Calculated properties

amorphous SiO₂ with 4.1×10¹⁴ OH/cm², bis(ethylcyclopentadienyl)ruthenium adsorbed on a full inhibitor layer of dichlorodimethylsilane (bound by SiMe2Cl2 + H* → SiC2H6Cl* + HCl; 2.8 per nm²), less one molecule per cell,, lateral cell area: 1.45 nm²
functional: r2SCAN+rVV10
remark: one patch of a glass that a learned potential made; the slab has a lower form
shortest distance from the molecule's H to an inhibitor's Cl: 2.83 Å
height of the precursor's Ru above the undisturbed layer's top heavy atom: 1.8 Å
net Bader charge of the adsorbed molecule: 0.00 e